K2Hg2SO3Cl4 (space group P2_1/m) by DFT (r2SCAN) → nearest neighbours (O–S) 1.46 Å, nearest neighbours (Hg–Cl) 2.35 Å, nearest neighbours (Hg–S) 2.39 Å, nearest neighbours (K–O) 2.57 Å
PbCa4Po5 (space group I4/mmm) by r2SCAN+rVV10 → nearest neighbours (Ca–Po) 3.24 Å, nearest neighbours (Pb–Po) 3.26 Å
hexagonal close-packed sodium by DFT (r2SCAN) → nearest neighbours (Na–Na) 3.76 Å
Sr2MgZn3 (space group Fmmm) by DFT (r2SCAN) → nearest neighbours (Zn–Zn) 2.59 Å, nearest neighbours (Mg–Zn) 2.79 Å, nearest neighbours (Sr–Zn) 3.36 Å, nearest neighbours (Sr–Mg) 3.45 Å
AlAuMgSc (space group F-43m) by DFT (r2SCAN) → nearest neighbours (Mg–Au) 2.89 Å, nearest neighbours (Sc–Al) 2.89 Å, nearest neighbours (Sc–Au) 2.89 Å
RhPd5In2 (space group Pbam) by DFT (r2SCAN) → nearest neighbours (Rh–Pd) 2.79 Å, nearest neighbours (Pd–Pd) 2.81 Å, nearest neighbours (Rh–In) 2.81 Å
HfTaP (space group Pnma) by DFT (r2SCAN) → nearest neighbours (Ta–P) 2.52 Å, nearest neighbours (Hf–P) 2.69 Å
OsKCsBr6 (space group C2) by r2SCAN+rVV10 → nearest neighbours (Os–Br) 2.48 Å, nearest neighbours (K–Br) 3.22 Å, nearest neighbours (Cs–Br) 3.46 Å
Re3Cu4CaSr8O24 (space group Pm-3m) by DFT (r2SCAN) → nearest neighbours (Re–O) 1.83 Å, nearest neighbours (Cu–O) 1.96 Å, nearest neighbours (Ca–O) 2.16 Å, nearest neighbours (Sr–O) 2.62 Å
TaYb3O6 (space group C2/m) by DFT (r2SCAN) → nearest neighbours (Ta–O) 1.99 Å, nearest neighbours (Yb–O) 2.23 Å
NiTlCsF6 (space group Imma) by r2SCAN+U → nearest neighbours (Ni–F) 1.95 Å, nearest neighbours (Tl–F) 2.15 Å, nearest neighbours (Cs–F) 3.09 Å
In7Ag4La3 (space group C2/m) by DFT (r2SCAN) → nearest neighbours (Ag–In) 2.74 Å, nearest neighbours (La–In) 3.37 Å, nearest neighbours (La–Ag) 3.38 Å
BiAg3F7 (space group Cm) by DFT (r2SCAN) → nearest neighbours (Bi–F) 2.14 Å, nearest neighbours (Ag–F) 2.16 Å
Zr2Sc2O7 (space group C2/m) by DFT (r2SCAN) → nearest neighbours (Zr–O) 1.91 Å, nearest neighbours (Sc–O) 2.04 Å
Hf4MoS (space group C2/m) by DFT (r2SCAN) → nearest neighbours (Hf–S) 2.47 Å, nearest neighbours (Hf–Mo) 2.75 Å
RuInSbO6 (space group P4_2nm) by DFT (r2SCAN) → nearest neighbours (Ru–O) 1.97 Å, nearest neighbours (Sb–O) 1.99 Å, nearest neighbours (In–O) 2.10 Å